Computed values

Q: What does r2SCAN meta-GGA give for Ta$_{2}$O$_{5}$ (tantalum(V) oxide) (Cmmm)?
A: The formation energy is -3.1 eV/atom.
As measured, Ta2O5 (β, orthorhombic) has a formation enthalpy of -2047.3 kJ/mol.

Q: What does DFT (PBE) give for NbMoO4 (Cmmm)?
A: The formation energy is -2.2 eV/atom.